Computed values

[optB88-vdW//r²SCAN+rVV10] amorphous SiO2 with 4.1 OH/nm², reaction O-[C10H23Si]* + HfCl4 → O-HfCl3* + [C10H23Si]Cl at a full inhibitor layer of (dimethylamino)dimethyl(octyl)silane (bound by SiMe2(nOct)(NMe2) + H* → SiC10H23* + C2H7N; 2.8 per nm²), less one molecule per cell,, 1.45 nm² supercell (remark: not checked against measurements; an unconfirmed saddle; one patch of a glass that a learned potential made; the reference layer relaxed to a lower form; the slab has a lower form): saddle-point energy relative to the isolated reactants = 1.13 eV, activation barrier from the adsorbed state = 2.08 eV
[optB88-vdW//r²SCAN+rVV10] amorphous HfO2 with 6.7 OH/nm², reaction O-H* + HfCl4 → O-HfCl3* + HCl at a full inhibitor layer of butyltrihydroxysilane (bound by Si(nBu)(OH)3 + OH* → SiC4H11O3* + H2O; 4.2 per nm²), less one molecule per cell,, 1.19 nm² supercell (remark: not checked against measurements; from a constrained structure, not a true saddle; one patch of a glass that a learned potential made; the reference layer relaxed to a lower form): saddle-point energy relative to the isolated reactants = -0.31 eV, activation barrier from the adsorbed state = 1.32 eV, shift of the transition-state energy by the inhibitor, inhibited less uninhibited surface, each at its best site = 1.18 eV
[ωB97M-V//r²SCAN+rVV10] Si0.5Ge0.5(100), with OH on each dimer's Si and H on its Ge, on alternate sides of the row, reaction Ge-H* + Ru(tmm)(CO)3 → Ge-Ru(CO)3(tmm·H)* (Ru(tmm)(CO)3 = tricarbonyl(trimethylenemethane)ruthenium) at a full inhibitor layer of (dimethylamino)trimethylsilane (bound by SiMe3(NMe2) + H* → SiC3H9* + C2H7N; 3.3 per nm²), 1.22 nm² cell (remark: not checked against measurements; a structure isn't fully relaxed; from a constrained structure, not a true saddle; one random arrangement of the alloy): saddle-point energy relative to the isolated reactants = 3.98 eV, activation barrier from the adsorbed state = 4.52 eV
[rev-vdW-DF2//r²SCAN+rVV10] bare TiN(100), reaction [C5H7O2]* + Ru(cymene)(chd) → [C5H7O2]Ru(cymene)* + chd (Ru(cymene)(chd) = (1,3-cyclohexadiene)(p-cymene)ruthenium) at a full inhibitor layer of acetylacetone (enol) (bound by Hacac → C5H7O2* + ½ H2; 3.4 per nm²), 1.78 nm² cell (remark: not checked against measurements; from a constrained structure, not a true saddle): saddle-point energy relative to the isolated reactants = 4.97 eV
[optB88-vdW//r²SCAN+rVV10] clean ruthenium (0001) surface, reaction Cu(hfac)2 → Cu(hfac)* + hfac* (Cu(hfac)2 = bis(hexafluoroacetylacetonato)copper) at a full inhibitor layer of aniline (bound by aniline → C6H6N* + ½ H2; 1.9 per nm²), less one molecule per cell,, 1.57 nm² supercell (remark: not checked against measurements; from a constrained structure, not a true saddle): saddle-point energy relative to the isolated reactants = -3.79 eV, shift of the transition-state energy by the inhibitor, inhibited less uninhibited surface, each at its best site = 0.04 eV
[HSE06-D3(BJ)//r²SCAN+rVV10 with a ωB97M-V cluster correction] OH/H-terminated Si(100)-(2×1) (one of each per dimer, all OH on the same side of the dimer row), reaction Si-H* + RuCp2 → Si-Ru(C5H5)* + CpH (with further changes of bonds; RuCp2 = bis(cyclopentadienyl)ruthenium), 1.18 nm² supercell (remark: r2SCAN+rVV10 missed its lab check on barriers): saddle-point energy relative to the isolated reactants = 1.99 eV
[r²SCAN+rVV10] amorphous Si3N4 with 4.3 NH2 and 4.3 NH per nm², carrying the product of CoCp(CO)2 → Co(C5H5)(CO)* + CO, reaction Co(C5H5)(CO)* + H2 → CoH(CO)* + CpH, 1.16 nm² supercell (remark: not checked against measurements; a spin crossing wasn't calculated; its edge-sharing tetrahedra may be unusually reactive; one patch of a glass that a learned potential made; the precursor's own reaction is doubtful; the reference surface relaxed to a lower form; the slab has a lower form): saddle-point energy relative to the isolated reactants = 1.18 eV
[optB88-vdW//r²SCAN+rVV10] clean tungsten (110) surface, reaction Hf(NO3)4 → HfN4O12* (with its ring open) at a full inhibitor layer of aniline (bound by aniline → C6H6N* + ½ H2; 2.7 per nm²), 1.48 nm² supercell (remark: not checked against measurements; from a constrained structure, not a true saddle; the inhibitors move aside, over an unknown barrier): saddle-point energy relative to the isolated reactants = -2.80 eV
[r²SCAN+rVV10] clean copper (111) surface, reaction Hf(NMe2)4 → C8H23HfN4* + H* (by C-H scission; Hf(NMe2)4 = tetrakis(dimethylamido)hafnium) at a full inhibitor layer of 1,3-diisopropylimidazol-2-ylidene (bound by IiPr → IiPr*; 1.3 per nm²), 1.48 nm² supercell (remark: not checked against measurements): saddle-point energy relative to the isolated reactants = 0.47 eV, activation barrier from the adsorbed state = 1.39 eV, reaction energy from the separated reactants to the adsorbed products = 0.15 eV
[optB88-vdW//r²SCAN+rVV10] bare Ir(111), reaction MoF6 → MoF5* + F*, 1.02 nm² cell (remark: r2SCAN+rVV10 missed its lab check on barriers; a higher saddle may lie on the way; the saddle may be that of another motion): saddle-point energy relative to the isolated reactants = -0.23 eV
[optB88-vdW//r²SCAN+rVV10] clean rhodium (111) surface, reaction [C4H9S]* + MoCl5 → Cl* + [C4H9S]MoCl4 at a full inhibitor layer of butanethiol (bound by BuSH → C4H9S* + ½ H2; 7.0 per nm²), less one molecule per cell,, 0.99 nm² supercell (remark: not checked against measurements; a higher saddle may lie on the way; a lower path may exist; from a constrained structure, not a true saddle; its electronic state is in doubt; r2SCAN+rVV10's magnetism here may be an artefact; the reference layer relaxed to a lower form; the true top may be higher): saddle-point energy relative to the isolated reactants = 2.52 eV
[optB88-vdW//r²SCAN+rVV10] bare NiSi(010) surface, indexed in Pnma with b as the shortest axis, reaction RuCp2 → Ru(C5H5)* + C5H5* (RuCp2 = bis(cyclopentadienyl)ruthenium), 1.13 nm² supercell (remark: r2SCAN+rVV10 missed its lab check on barriers; a higher saddle may lie on the way; a structure isn't fully relaxed; crowded by its periodic images; the path was followed in a higher electronic state; the slab has a lower form): saddle-point energy relative to the isolated reactants = -0.61 eV
[rev-vdW-DF2//r²SCAN+rVV10] clean molybdenum (110) surface, reaction CoCp2 → Co(C5H5)* + C5H5* (CoCp2 = bis(cyclopentadienyl)cobalt), 1.12 nm² supercell (remark: r2SCAN+rVV10 missed its lab check on barriers; from a constrained structure, not a true saddle): saddle-point energy relative to the isolated reactants = -2.94 eV
[ωB97M-V//r²SCAN+rVV10] amorphous Al2O3 with 7.2 OH per nm², reaction O-H* + SiMe2Cl2 → O-SiMe2Cl* + HCl (SiMe2Cl2 = dichlorodimethylsilane), 1.11 nm² cell (remark: r2SCAN+rVV10 missed its lab check on barriers; a lower path may exist; an adduct forms first, over the path's highest saddle; one patch of a glass that a learned potential made; the slab has a lower form): transition-state energy (relative to the separated reactants, after an earlier step) = -0.95 eV, transition-state energy of an earlier step on adsorption (relative to the separated reactants) = -0.30 eV
[optB88-vdW//r²SCAN+rVV10] bare cubic TaN(100), distorted, reaction [C2H3O2]* + Ta(NMe2)5 → NMe2* + [C2H3O2]Ta(NMe2)4* (Ta(NMe2)5 = pentakis(dimethylamido)tantalum) at a full inhibitor layer of acetic acid (bound by AcOH → C2H3O2* + ½ H2; 5.2 per nm²), less one molecule per cell,, 1.54 nm² supercell (remark: not checked against measurements; from a constrained structure, not a true saddle; its electronic state is in doubt; the ideal slab's distortion is peculiar to this cell): saddle-point energy relative to the isolated reactants = 1.81 eV, activation barrier from the adsorbed state = 3.17 eV
[optB88-vdW//r²SCAN+rVV10] wurtzite-structure (B4) CoO(0001) with 5.7 bridging OH per nm², standing in for the native oxide of cobalt, reaction C2H5O* + H2O → EtOH + OH* at a full inhibitor layer of ethanol (bound by EtOH + OH* → C2H5O* + H2O; 5.7 per nm²), 1.40 nm² supercell (remark: r2SCAN+rVV10 missed its lab check on layers' densities and losses; the reference surface relaxed to a lower form; this method nearly closes the oxide's gap): saddle-point energy relative to the isolated reactants = -0.19 eV, reaction energy from the separated reactants to the adsorbed products = -0.40 eV, reaction energy to the fully separated products, referenced to the separated reactants = 0.31 eV, desorption energy E_des of the gas-phase product = 0.71 eV